Calculated properties

| Crystal | Symmetry | Case | Theory | Remark | Result | lab value |
|---|---|---|---|---|---|---|
| ordered Mg₀.₈Zn₀.₂O | C2/m, no. 12 | - | PBE0 | - | calculated widest gap near the Fermi level 6.091 eV; calculated gap between filled and empty levels 6.091 eV | - |
| Al₃In₂GaTe₃Se₃ | - | two-dimensional crystal | PBEsol | doubtful | electron affinity 3.58 eV | - |
| Si2N2O | Cmc21 | Ga substituting for Si, 1 in 12 | PBE | - | substitution energy 4.09 eV | - |
| Si₃C | Pmn2₁, no. 31 | (1 0 0)-oriented surface, 6.7 Å thick film | r2SCAN | - | ionization energy 4.84 eV | - |
| zinc-blende SnC | - | - | PBE | - | formation energy 0.75 eV per atom | - |
| ordered Ba₀.₇₅Sr₀.₂₅Pb | Cm, no. 8 | - | PBE | - | volume 41.2 Å³ per atom | - |
| ordered FeGe₀.₅Si₀.₅ | P2₁, no. 4 | - | PBE | - | magnetic moment 0.50 μB per atom | FeGe0.5Si0.5 (alloy, cubic FeSi type, P213): saturation moment per atom = 0.1 μB (polycrystal, 5 K, spontaneous moment, SQUID magnetometry) |
| ordered Sn₀.₁₂₅Si₀.₃₇₅Ge₀.₅ | Amm2, no. 38 | Si_Sn⁰ center, biaxially strained by -2% in the (001) plane, cell of 32 atoms | PBE | - | calculated gap between filled and empty levels 0.070 eV | - |
| GeSi₁₁ | P3m1, no. 156 | V_Si⁰ center (site 9 of 11), supercell of 36 atoms | r2SCAN | doubtful | net spin moment of the cell 0.125 μB; largest spin moment on one atom 0.021 μB | - |
| HfZrTiN₃ | P3m1, no. 156 | V_N⁰ center (next to 3 Ti and 3 Zr), 24-atom cell, μ_i = μ_i(pure element) | PBE | doubtful: it includes the strain energy of another functional's geometry | formation energy 2.98 eV | - |
| InSbSTe₂ | R3m, no. 160 | two-dimensional crystal, layer count 2 | r2SCAN+D3(BJ) | doubtful | work function 5.72 eV | - |
| ordered Sn₀.₅Ge₀.₂₅Si₀.₂₅O₂ | Pmmm, no. 47 | - | MACE-MPA-0+D3(BJ) (machine-learned potential) | - | formation energy -2.07 eV per atom | - |
| chalcopyrite CdSiAs2 | I-42d | - | PBE | - | volume 25.0 Å³ per atom | - |
| KAg₂SbS₄ | I-42m, no. 121 | Cd_Ag center, 1 in every 8 substituted | HSE06 | doubtful | net spin moment of the cell 1 μB | - |
| BaSnF₄ | P4/nmm, no. 129 | two-dimensional crystal, layer count 2 | PBE+D3(BJ) | - | mean distance to the nearest neighbour 2.348 Å; height between the outermost atoms 19.24 Å; mean spacing of the layers 10.95 Å | - |
| Hf₂TaC₃ | Immm, no. 71 | V_C⁰ center (site 2 of 2), supercell of 30 atoms | r2SCAN | - | density of states within about 0.4 eV of the Fermi level 0.208 states/eV per atom | - |